Calculated properties

the aqueous cleavage of the Si-O bond of Si(OH)3-OC2H5 (a cluster model of deposited SiO2) by OH⁻, 3 further explicit waters, etchant at 1 mol/L, associative path; ωB97M-V/C-PCM//B3LYP-D4 (remark: this method missed its lab check); Gibbs free energy of the reactant complex relative to the separated reactants at 25 °C: -12.0 kJ mol⁻¹; relative Gibbs energy of TS1 (Si-O formation, 25 °C, separated reactants taken as zero): 35.1 kJ mol⁻¹; Gibbs free energy of the intermediate (adduct) relative to the separated reactants at 25 °C: 12.8 kJ mol⁻¹; ΔG‡(TS2) with respect to the separated reactants for Si–O bond scission at 25 °C: 36.7 kJ mol⁻¹; free energy of the product complex with respect to the isolated reactants at 25 °C: -11.9 kJ mol⁻¹
aqueous cleavage of the Si-Si bond of SiH(OSiH3)(SiH3)-SiH3 (a cluster model of silicon's native oxide) by HF with H3O⁺, 3 further explicit waters, etchant at 1 mol/L, its parts already together, direct path with no adduct; ωB97M-V/SMD//B3LYP-D4 (remark: this method missed its lab check); Gibbs free energy of the reactant complex relative to the separated reactants at 25 °C: 32.0 kJ mol⁻¹; Gibbs energy of activation Δ‡G at 25 °C referenced to the separated reactants (Si–F bond making, Si–Si bond breaking, 4 hydrogen transfers): 126.7 kJ mol⁻¹; free energy of the product complex with respect to the isolated reactants at 25 °C: -86.6 kJ mol⁻¹
the aqueous oxidation of the Ge-Si bond of GeH(OH)2-SiH3 (a cluster model of SiGe) by H2O2 with F⁻, 3 further explicit waters, etchant at 1 mol/L, its parts already together, multistep oxidation; LC-ωPBE-D3(BJ)/SMD//B3LYP-D4 (remark: this method missed its lab check); Gibbs free energy of the reactant complex relative to the separated reactants at 25 °C: 14.6 kJ mol⁻¹; relative Gibbs energy of TS1 (Si-F formation, 25 °C, separated reactants taken as zero): 65.8 kJ mol⁻¹; Gibbs free energy change from the isolated reactants to the first intermediate, in which the bond remains intact, at 25 °C: 30.0 kJ mol⁻¹; G_rel of Int2 (bond cleaved without replacement, T = 25 °C, isolated reactants as zero): 50.9 kJ mol⁻¹; Gibbs energy of the third intermediate relative to the separated reactants, with the bond broken and nothing in its place, 25 °C: 30.9 kJ mol⁻¹; Gibbs energy of the fourth intermediate relative to the separated reactants (with the bond broken and nothing in its place, 25 °C): 65.1 kJ/mol
the aqueous oxidation of the Si-Sb bond of SiF3-SbH2 (a cluster model of antimony-doped silicon) by HO2⁻, 3 further explicit waters, etchant at 1 mol/L, multistep oxidation; LC-ωPBE-D3(BJ)/SMD//B3LYP-D4 (remark: this method missed its lab check); Gibbs free energy of the reactant complex relative to the separated reactants at 25 °C: 19.1 kJ mol⁻¹; Gibbs free energy of the intermediate (adduct) relative to the separated reactants at 25 °C: -47.3 kJ mol⁻¹; ΔG(TS2) vs. separated reactants (Sb–O forming, Si–Sb and O–O breaking, H transfer, 25 °C): -9.8 kJ mol⁻¹; free energy of the product complex with respect to the isolated reactants at 25 °C: -481.4 kJ mol⁻¹
wet-etch step in which HF in water breaks the Cd-Te bond of the CdTe cluster model Cd(OH)(H2O)2-TeH, 3 further explicit waters, etchant at 1 mol/L, a path on which the metal first binds the new group; LC-ωPBE-D3(BJ)/SMD//B3LYP-D4 (remark: this method missed its lab check; a structure keeps a stray imaginary mode; includes the metal's uptake of water; the metal may hold too few waters); Gibbs free energy of the reactant complex relative to the separated reactants at 25 °C: -38.2 kJ mol⁻¹; relative Gibbs energy of TS1 (Cd-F formation, 25 °C, separated reactants taken as zero): -21.7 kJ mol⁻¹; Gibbs free energy of the intermediate (bond intact, new non-water ligand on the metal) relative to the separated reactants at 25 °C: -39.7 kJ mol⁻¹; ΔG‡_TS2 vs. infinitely separated reactants, Cd-O formation with Cd-Te scission, 25 °C: 27.8 kJ mol⁻¹; free energy of the product complex with respect to the isolated reactants at 25 °C: 10.2 kJ mol⁻¹
aqueous-phase silicon–oxygen bond scission by H2F3⁻ in silicon oxynitride modeled as the Si(NH2)3-OSiH3 cluster, 3 further explicit waters, etchant at 1 mol/L, associative path; ωB97M-V/SMD//B3LYP-D4 (remark: this method missed its lab check); Gibbs free energy of the reactant complex relative to the separated reactants at 25 °C: -0.3 kJ mol⁻¹; relative Gibbs energy of TS1 (Si-F bond forming and H transfer, 25 °C, separated reactants taken as zero): 21.0 kJ mol⁻¹; ΔG of the first intermediate (adduct) vs. separated reactants at 25 °C: -45.0 kJ mol⁻¹; TS2 free energy vs. free reactants (2 H transfers, 25 °C): -18.1 kJ mol⁻¹; free energy of intermediate 2 (an adduct) with respect to the isolated reactants at 25 °C: -49.9 kJ mol⁻¹; ΔG‡ of TS3 for Si–O formation with H transfer at 25 °C, measured from the separated reactants: -8.3 kJ mol⁻¹
wet chemical oxidation of the Ge-Si bond in SiGe (cluster model Ge(SiH3)2(OH)-SiH3) by aqueous H2SO5, 3 further explicit waters, etchant at 1 mol/L, its parts already together, one-step oxidation; PBE0-D3(BJ)/SMD//B3LYP-D4 (remark: this method missed its lab check); Gibbs free energy of the reactant complex relative to the separated reactants at 25 °C: 8.7 kJ mol⁻¹; transition-state Gibbs free energy relative to separated reactants, Ge-O and Si-O formation, Ge-Si and O-O cleavage and 2 H transfers at 25 °C: 67.5 kJ mol⁻¹; free energy of the product complex with respect to the isolated reactants at 25 °C: -424.4 kJ mol⁻¹
H3PO4-assisted reaction of H2O with Si(SiH3)F2-H (Si cluster model) that breaks the Si–H bond in aqueous solution, 3 further explicit waters, etchant at 1 mol/L, associative path; ωB97M-V/SMD//B3LYP-D4 (remark: this method missed its lab check); Gibbs free energy of the reactant complex relative to the separated reactants at 25 °C: 14.6 kJ mol⁻¹; relative Gibbs energy of TS1 (Si-O bond forming and H transfer, 25 °C, separated reactants taken as zero): 57.9 kJ mol⁻¹; Gibbs free energy of the intermediate (adduct) relative to the separated reactants at 25 °C: 35.9 kJ mol⁻¹; Gibbs free energy ΔG at 25 °C of the second transition state, in which the Si–H bond breaks and hydrogen is transferred, referenced to infinitely separated reactants: 72.0 kJ mol⁻¹; free energy of the product complex with respect to the isolated reactants at 25 °C: -72.9 kJ mol⁻¹